compound  symmetry  system  functional  remark  result
TiSi  Cmmm  (100) surface, 9.0 Å film  r2SCAN+rVV10  -  DOS within ~0.2 eV of EF 0.711 states/eV per atom
N3 Nb1 Ta2  -  slab model of the (10-10) surface, ≈14-Å-thick layer, indices in the ordered crystal's lattice basis  DFT-LDA  -  DOS within ~0.2 eV of EF 0.404 states/eV per atom
Al2 C1 N1 Ti4  P-3m1  (10-10) slab, thickness t = 13.0 Å  DFT (PBE)  -  DOS within ~0.2 eV of EF 0.641 states/eV per atom
L11 NiCu  -  (11-20) slab, thickness t = 7.4 Å  RPBE  -  DOS within ~0.2 eV of EF 0.982 states/eV per atom
YTaSi2  Pmc21  (010) surface, 10.6 Å film  RPBE  -  DOS within ~0.2 eV of EF 0.590 states/eV per atom
N2 Ta1 Ti1  P-3m1  (10-10) slab, thickness t = 12.7 Å  r2SCAN+SOC  -  DOS within ~0.2 eV of EF 0.572 states/eV per atom
La1 Sb1 Te1  P4/nmm  -  MS2  doubtful  DOS within ~0.2 eV of EF 0.143 states/eV per atom
CuNi3  Pm-3m  (111) surface, 8.1 Å film  DFT (PBEsol)  -  DOS within ~0.2 eV of EF 1.362 states/eV per atom; spin polarization near the Fermi level -67.60 %; maximum local spin moment 0.534 Bohr magnetons
Mo5 W2  C2/m  (001) slab, thickness t = 5.2 Å  r2SCAN meta-GGA  -  DOS within ~0.2 eV of EF 1.088 states/eV per atom
ordered PtGe0.5Si0.5  Pmn21  (100) slab, thickness t = 5.4 Å  DFT (PBEsol)  -  DOS within ~0.2 eV of EF 0.448 states/eV per atom
Al1 B2 Re2  Cmmm  (110) slab, thickness t = 8.8 Å  DFT (PBE)  -  DOS within ~0.2 eV of EF 0.559 states/eV per atom
In1 Ni2 Sb1  Pmn21  -  RPBE  -  DOS within ~0.2 eV of EF 0.433 states/eV per atom
ordered Al0.5Ga0.5P  Pmmn  (001) slab, thickness t = 7.2 Å  RPBE  doubtful  DOS within ~0.2 eV of EF 0.256 states/eV per atom
Zr2Al  I4/mcm  (101) surface, 16.9 Å film  DFT (PBE)  -  DOS within ~0.2 eV of EF 1.143 states/eV per atom
Hf1 S1 Te1  P3m1  ultrathin sheet, number of layers: 3  PBE+D3(BJ)  -  DOS within ~0.2 eV of EF 0.223 states/eV per atom
Cu1 O1 Te1 Y1  P3m1  -  DFT (PBE)  -  DOS within ~0.2 eV of EF 0.173 states/eV per atom; ⟨vF⟩ 2.771 10⁵ m/s